{"compound": "triclinic Lu4Nb3O16V", "space_group": "P1", "method": "r²SCAN+rVV10", "calculated electronic band gap [eV]": 3.29}
{"compound": "rhombohedral BGeNaO4", "space_group": "R3c", "method": "r²SCAN+rVV10", "volume [Å³/atom]": 13.8}
{"compound": "tetragonal Cl2Cs3Te2", "space_group": "I4/mmm", "method": "r²SCAN+rVV10", "magnetic moment per atom [μB per atom]": 0.00}
{"compound": "orthorhombic Al5Mn2Th", "space_group": "Immm", "method": "DFT (r2SCAN)", "transport spin polarization [%]": 32, "minimum directional plasma frequency [eV]": 3.36, "intraband plasma frequency maximised over crystal directions [eV]": 4.24, "ρλ product [10⁻¹⁶ Ω m²]": 17.0, "resistivity × electron MFP, best axis [10⁻¹⁶ Ω m²]": 15.3, "ρ0λ along the worst transport axis [10⁻¹⁶ Ω m²]": 22.2}
{"compound": "tetragonal Cu2Se4W", "space_group": "P-42m", "method": "r²SCAN+rVV10", "ΔHf [eV per atom]": -0.36}
{"compound": "trigonal B4GaNbTa2", "space_group": "P3m1", "method": "anisotropic Eliashberg theory in PBEsol", "critical temperature within the anisotropic Migdal–Eliashberg formalism [K]": 0.5}
{"compound": "CaAl2P2", "space_group": "P63/mmc", "method": "r²SCAN+rVV10", "average electron effective mass [m_0]": 0.37}
{"compound": "Hf2NSn MAX phase", "method": "DFT (r2SCAN)", "volume [Å³/atom]": 16.6}